DFT results

GFN1-xTB (tight binding) predicts that Ge9Sn2Si (Cm) has a longitudinal sound velocity vl (polycrystalline) of 4.659 km s⁻¹, a polycrystalline shear wave velocity of 2.458 km s⁻¹ and a Debye temperature from elastic wave velocities of 278.9 K.

PET-OMat-S (machine-learned potential) gives SnGe2Si9 (Cm) a longitudinal sound velocity vl (polycrystalline) of 6.666 km s⁻¹, a polycrystalline shear wave velocity of 3.974 km s⁻¹ and a Debye temperature from elastic wave velocities of 467.4 K.

In experiments on AlP (F-43m), the Debye temperature is 687 K (300 K). GFN1-xTB (tight binding) gives rock-salt aluminum phosphide a longitudinal sound velocity vl (polycrystalline) of 7.164 km s⁻¹, a polycrystalline shear wave velocity of 3.830 km s⁻¹ and a Debye temperature from elastic wave velocities of 492.1 K.

PBEsol gives ordered Al0.75Ga0.25H3 (R-3m) a longitudinal sound velocity vl (polycrystalline) of 7.131 km s⁻¹, a polycrystalline shear wave velocity of 4.587 km s⁻¹ and a Debye temperature from elastic wave velocities of 661.6 K.

PET-MAD-S 1.6+D3(BJ) (machine-learned potential) gives In2Ga3AlAs3P3 (P1) a longitudinal sound velocity vl (polycrystalline) of 5.054 km s⁻¹, a polycrystalline shear wave velocity of 2.858 km s⁻¹ and a Debye temperature from elastic wave velocities of 333.3 K.

Measurements on Si (Fd-3m) find a longitudinal speed of sound of 8.4 km/s (298 K), a transverse speed of sound of 5.34 km/s and a Debye temperature of 658 K (diamond, below 4 K). PBE predicts that diamond cubic silicon (Fd-3m) has a longitudinal sound velocity vl (polycrystalline) of 8.695 km s⁻¹, a polycrystalline shear wave velocity of 5.242 km s⁻¹ and a Debye temperature from elastic wave velocities of 631.0 K.

GFN1-xTB (tight binding) gives Al6Ga2PAs7 (Cm) a longitudinal sound velocity vl (polycrystalline) of 5.099 km s⁻¹, a polycrystalline shear wave velocity of 2.715 km s⁻¹ and a Debye temperature from elastic wave velocities of 321.8 K.

In experiments on Pt (Fm-3m), the longitudinal speed of sound is 3.96 km/s (polycrystal, 293 K), the transverse speed of sound is 1.67 km/s (polycrystal, 293 K) and the Debye temperature is 240 K (low-temperature value). MACE-MPA-0 (machine-learned potential) gives face-centered cubic platinum a longitudinal sound velocity vl (polycrystalline) of 3.914 km s⁻¹, a polycrystalline shear wave velocity of 1.544 km s⁻¹ and a Debye temperature from elastic wave velocities of 207.9 K.